## bixbyite In$_{2}$O$_{3}$ (Ia$\bar{3}$), Si–Zn complex (Si$_{\mathrm{In}}$–Zn$_{\mathrm{In}}$), charge +1, spin 1/2, on the In site with 6 O at a mean 2.19 Å and the In site with 6 O at a mean 2.19 Å, about C1 symmetry, nucleus: In with 6 O at 2.14 to 2.41 Å, 2.19 Å from the atom with the most spin
HSE06 results
remark: a lower, rearranged state exists; the isotropic part lacks core polarization
A$_{iso}$(¹¹⁵In): -87.8 MHz
¹¹⁵In anisotropic HF coupling A$_{aniso}$ (A∥ = A$_{iso}$ + 2A_aniso): 1.07 MHz

## zinc-blende InP, antisite P on the In sublattice (P$_{\mathrm{In}}$), charge +1, spin 1/2, about C3v symmetry, nucleus: In with 4 P at 2.56 Å, 6.46 Å from the atom with the most spin, mean of 3 alike
HSE06 results
remark: its structure isn't quite that of the measured centre; the isotropic part lacks core polarization
A$_{iso}$(¹¹⁵In): 42.0 MHz
¹¹⁵In anisotropic HF coupling A$_{aniso}$ (A∥ = A$_{iso}$ + 2A_aniso): 2.40 MHz